{"compound": "perovskite BaSnO3", "system": "stress-free, space group I4/mcm, pseudocubic axes a ≤ b ≤ c, single domain at 0 K and fixed strain", "method": "PBEsol", "remark": "its symmetry isn't settled; the gap is narrow, which makes responses unsure", "average static permittivity ⟨ε_s⟩": 21.4, "static κ along the a axis": 21.5, "static relative permittivity along the b axis": 21.5, "static permittivity parallel to the c axis": 21.2}
{"compound": "interstitial O in amorphous In-Ga-Zn-O with an In:Ga:Zn atomic ratio of 10:1:1", "system": "ε_F at the CBM, chemical potential from ½O2, site with a peroxo group for q = 0, binding Ga (1.87 Å) and In (2.24 Å) through one O, and two In (2.21, 2.30 Å) through the other", "method": "DD-PBE0", "remark": "a learned potential made the glass; not checked against measurements, and a related check on crystals missed; one site in one model", "energy of formation for charge state 0 [eV]": 0.89, "energy of formation for charge state -2 [eV]": -0.32}
{"compound": "pristine Mo(110)", "system": "reaction Mo(PhEt)2 → C16H19Mo* + H* (by C-H scission; Mo(PhEt)2 = bis(ethylbenzene)molybdenum) at a full inhibitor layer of butanethiol (bound by BuSH → C4H9S* + ½ H2; 5.9 per nm²), in-plane cell area 1.54 nm²", "method": "rev-vdW-DF2//r²SCAN+rVV10", "remark": "not checked against measurements; a structure isn't fully relaxed; from a constrained structure, not a true saddle; the inhibitors move aside, over an unknown barrier", "energy of the transition state with respect to the separated reactants [eV]": 4.42, "inhibitor-induced shift in transition-state energy (inhibited minus uninhibited surface, each at its best site) [eV]": 7.50}
{"compound": "initially unpassivated platinum (111) surface with iodine adsorbed to an areal density of 7.5 atoms/nm²", "system": "reaction HI(g) → I(surface) + 1/2 H2(g), 0.80 nm² slab cell", "method": "rev-vdW-DF2//r²SCAN+rVV10", "remark": "r2SCAN+rVV10 missed its lab check; a rebuilt layer, which a real surface needn't reach; r2SCAN+rVV10's magnetism here may be an artefact", "mean energy of reaction for building up this coverage from zero [eV]": -1.23}